Compound & Symmetry & Theory & Result \\
\hline
Y5AsSe4 & Immm, #71 & r2SCAN meta-GGA & average Y Bader charge 1.72 e; average As Bader charge -2.01 e; average Se Bader charge -1.64 e \\
K2BeCl4 (potassium beryllium chloride) & P2_1/m, #11 & HSE06 hybrid DFT & calculated lowest direct bandgap 7.00 eV; calculated Eg^SOC 6.98 eV \\
Mn-Au-Zn compound MnAu2Zn2 & C2/m, #12 & r2SCAN meta-GGA & average Bader volume of Mn 11.8 Å^3; average Bader volume of Au 20.6 Å^3; average Bader volume of Zn 12.6 Å^3 \\
Sc-Hf-Cu compound ScHf3Cu2 & P4mm, #99 & r2SCAN meta-GGA & E_coh (SOC) 5.09 eV atom⁻¹ \\
NbGa3 & I4/mmm & r2SCAN meta-GGA & plasma frequency 2.06 eV; root mean square (RMS) electron velocity on the Fermi surface 4.06 ×10⁵ m/s; ρλ 55.2 ×10⁻¹⁶ Ω m²; smallest principal plasma frequency 2.04 eV; maximum plasma energy ħω_p 2.11 eV; electrical resistivity times electron mean free path (ρ·λ) for transport along the best axis 48.6 ×10⁻¹⁶ Ω m² \\
Li4PdPuO6 (lithium palladium plutonium oxide) & C2, #5 & r²SCAN+U & volume per atom 10.2 Å3/atom \\
C10H10ClNO4 & P2_1/m, #11 & r²SCAN+rVV10 & ΔHf -0.38 eV atom⁻¹ \\
Ca2Rh3IrP4 (calcium rhodium iridium phosphide) & P-4m2, #115 & r2SCAN meta-GGA & maximum ρλ over the transport axes 95.7 ×10⁻¹⁶ Ω m² \\
K2LaIO6 & Fm-3m, #225 & r2SCAN meta-GGA & electron effective mass m* 0.57 m0 \\
NaSrCmWO6 & F-43m, #216 & r²SCAN shifted to the HSE06 gap & n(0) 2.12; ε∞ 4.47; 589 nm refractive index 2.17; Abbe's number 26; direct optical absorption onset E_onset at 1 μm⁻¹ 4.30 eV; calculated excess of the optical onset over the energy gap 0.19 eV \\
Rb2HgZrCl6 (rubidium mercury zirconium chloride) & R-3, #148 & HSE06 hybrid DFT & calculated lowest direct bandgap 3.08 eV; calculated Eg^SOC 3.06 eV; calculated direct band gap with SOC 3.08 eV \\
SnGe2Se6 & C2/c, #15 & r²SCAN+rVV10 & occupation n_5s per Sn atom 1.3; tin 5s band centre (filled states only, valence band top at zero) -7.88 eV; occupation n_5p per Sn atom 2.0; occupation n_4s per Ge atom 1.3; germanium 4s band centre (filled states only, valence band top at zero) -9.53 eV; occupation n_4p per Ge atom 2.3 \\
C12H34Cl6O14Tb2 & P-1, #2 & r²SCAN+rVV10 shifted to the HSE06 gap & n (λ = 589 nm, E at 28° to c) 1.63; refractive index n at 55° from [010] (λ = 589 nm) 1.66; 589 nm refractive index along an indicatrix axis inclined at 54° to a 1.68 \\
Rh3Sb2Te2 & P21/c & r2SCAN meta-GGA & ΔHf -0.42 eV atom⁻¹ \\
Pr3Pd6Sb5 (praseodymium palladium antimonide) & Pmmn, #59 & r2SCAN meta-GGA & occupation n_5p per Sb atom 3.5; mean energy of the filled antimony 5p states measured from the Fermi level -3.38 eV \\
Ba-Ca-Au compound BaCaAu10 & Pmmm, #47 & r2SCAN meta-GGA & modulus of the calcium nuclear quadrupole coupling e²Qq/h 2.88 MHz; Ca NQR frequency ν_NQR (highest line) 0.617 MHz \\